Simulation summary

r2SCAN+rVV10 gives HNMe2 adsorbed on α-cristobalite SiO2(101) with 4.9 Si-CH3 per nm² (coverage 0.61 per nm², intact) a deformation energy of the surface of 0.03 eV, a deformation energy of the adsorbate of 0.01 eV, an interaction energy of the deformed adsorbate and surface of -0.43 eV and a nonlocal dispersion term of the adsorption energy of -0.23 eV.
r2SCAN+rVV10 gives Hf(NMe2)4 adsorbed on aminated monoclinic HfO2(001), with 3.8 bridging NH2 and 3.8 bridging OH per nm² (molecularly adsorbed at 0.95 per nm²) (remark: the surface is metastable, as it has a lower form; at best metastable, as a reacted form is lower in r2SCAN+rVV10) a deformation energy of the surface of 1.04 eV, a deformation energy of the adsorbate of 2.80 eV, an interaction energy of the deformed adsorbate and surface of -5.34 eV and a nonlocal dispersion term of the adsorption energy of -1.15 eV.
r2SCAN+rVV10 gives SiMe4 adsorbed on 4H-SiC(0001), with one OH on each top Si atom (molecularly adsorbed at 1.02 per nm²) (remark: an idealized termination) a deformation energy of the surface of 0.00 eV, a deformation energy of the adsorbate of 0.01 eV, an interaction energy of the deformed adsorbate and surface of -0.36 eV and a nonlocal dispersion term of the adsorption energy of -0.27 eV.
r2SCAN+rVV10 predicts that butanal adsorbed on amorphous Al2O3 with 7.2 OH per nm² (molecularly adsorbed at 0.90 per nm²) (remark: one small patch, and a learned potential made the glass; the surface is metastable, as it has a lower form) has a deformation energy of the surface of 0.41 eV, a deformation energy of the adsorbate of 0.06 eV, an interaction energy of the deformed adsorbate and surface of -1.68 eV and a nonlocal dispersion term of the adsorption energy of -0.30 eV.
r2SCAN+rVV10 gives B2H6 adsorbate on a clean InP(110) substrate (molecularly adsorbed at 0.68 per nm²) a deformation energy of the surface of 0.02 eV, a deformation energy of the adsorbate of 0.02 eV, an interaction energy of the deformed adsorbate and surface of -0.42 eV and a nonlocal dispersion term of the adsorption energy of -0.19 eV.
r2SCAN+rVV10 gives N2O on β-Si3N4(0001) with surface coverages of 6.0 OH/nm² and 6.0 NH/nm² (molecularly adsorbed at 0.67 per nm²) (remark: the surface is metastable, as it has a lower form) a deformation energy of the surface of 0.01 eV, a deformation energy of the adsorbate of 0.00 eV, an interaction energy of the deformed adsorbate and surface of -0.29 eV, a nonlocal dispersion term of the adsorption energy of -0.13 eV, a zero-point energy change on adsorption of 0.02 eV and a highest harmonic wavenumber of the adsorbate of 2350 cm-1.
r2SCAN+rVV10 gives MoO2Cl2 adsorbed on bare bixbyite Y2O3(111) (coverage 0.52 per nm², intact) (remark: partly dissociated, with a bond stretched by over 18%; at best metastable, as a reacted form is lower in r2SCAN+rVV10) a deformation energy of the surface of 1.95 eV, a deformation energy of the adsorbate of 2.97 eV, an interaction energy of the deformed adsorbate and surface of -8.28 eV, a nonlocal dispersion term of the adsorption energy of -0.44 eV, a zero-point energy change on adsorption of 0.03 eV and a highest harmonic wavenumber of the adsorbate of 1026 cm-1.
r2SCAN+rVV10 gives PhSH adsorbed on bare Mo(110) (molecularly adsorbed at 0.89 per nm²) (remark: at best metastable, as a reacted form is lower in r2SCAN+rVV10) a deformation energy of the surface of 0.36 eV, a deformation energy of the adsorbate of 1.56 eV, an interaction energy of the deformed adsorbate and surface of -5.72 eV and a nonlocal dispersion term of the adsorption energy of -0.84 eV.
r2SCAN+rVV10 predicts that N2O/O-terminated TiN(111), O filling the next N layer, one in three O bearing H (molecularly adsorbed at 1.08 per nm²) (remark: an idealized termination; at best metastable, as a reacted form is lower in r2SCAN+rVV10) has a deformation energy of the surface of 0.01 eV, a deformation energy of the adsorbate of 0.00 eV, an interaction energy of the deformed adsorbate and surface of -0.40 eV, a nonlocal dispersion term of the adsorption energy of -0.15 eV, a zero-point energy change on adsorption of 0.02 eV and a highest harmonic wavenumber of the adsorbate of 2364 cm-1.
r2SCAN+rVV10 predicts that BuPO3H2 adsorbed on bare Cu(111) (molecularly adsorbed at 0.67 per nm²) has a deformation energy of the surface of 0.06 eV, a deformation energy of the adsorbate of 0.12 eV, an interaction energy of the deformed adsorbate and surface of -1.52 eV and a nonlocal dispersion term of the adsorption energy of -0.55 eV.
r2SCAN+rVV10 predicts that TiCl4/wz-ZnO(10-10) (clean) (molecularly adsorbed at 0.75 per nm²) (remark: at best metastable, as a reacted form is lower in r2SCAN+rVV10) has a deformation energy of the surface of 3.37 eV, a deformation energy of the adsorbate of 4.77 eV, an interaction energy of the deformed adsorbate and surface of -11.47 eV, a nonlocal dispersion term of the adsorption energy of -0.59 eV, a zero-point energy change on adsorption of 0.04 eV and a highest harmonic wavenumber of the adsorbate of 637 cm-1.
r2SCAN+rVV10 gives RuCp2 adsorbed on bare GaN(10-10) (coverage 1.01 per nm², intact) (remark: partly dissociated, with a bond stretched by over 18%) a deformation energy of the surface of 1.36 eV, a deformation energy of the adsorbate of 3.89 eV, an interaction energy of the deformed adsorbate and surface of -6.93 eV and a nonlocal dispersion term of the adsorption energy of -0.69 eV.
r2SCAN+rVV10 gives GaMe3 adsorbed on Si(100)-(2×1), with one NH2 and one H on each dimer, and every NH2 on the same side of the row (coverage 0.85 per nm², intact) a deformation energy of the surface of 0.21 eV, a deformation energy of the adsorbate of 0.23 eV, an interaction energy of the deformed adsorbate and surface of -1.44 eV and a nonlocal dispersion term of the adsorption energy of -0.31 eV.
r2SCAN+rVV10 gives SiHMe3 adsorbed on hydroxylated monoclinic ZrO2(-111), with 4.5 bridging OH per nm² (molecularly adsorbed at 0.75 per nm²) a deformation energy of the surface of 0.03 eV, a deformation energy of the adsorbate of 0.03 eV, an interaction energy of the deformed adsorbate and surface of -0.76 eV and a nonlocal dispersion term of the adsorption energy of -0.36 eV.
r2SCAN+rVV10 gives adsorbed WCl5 on bare Co(0001) (molecularly adsorbed at 1.19 per nm²) a deformation energy of the surface of 0.27 eV, a deformation energy of the adsorbate of 2.38 eV, an interaction energy of the deformed adsorbate and surface of -6.83 eV, a nonlocal dispersion term of the adsorption energy of -0.92 eV, a zero-point energy change on adsorption of 0.01 eV and a highest harmonic wavenumber of the adsorbate of 344 cm-1.
r2SCAN+rVV10 gives H2 adsorbed on clean cubic TaN(100) (distorted) (molecularly adsorbed at 0.65 per nm²) (remark: the thin slab distorts; the surface is metastable, as it has a lower form) a deformation energy of the surface of 0.03 eV, a deformation energy of the adsorbate of 0.01 eV, an interaction energy of the deformed adsorbate and surface of -0.21 eV, a nonlocal dispersion term of the adsorption energy of -0.07 eV, a zero-point energy change on adsorption of 0.12 eV and a highest harmonic wavenumber of the adsorbate of 4070 cm-1.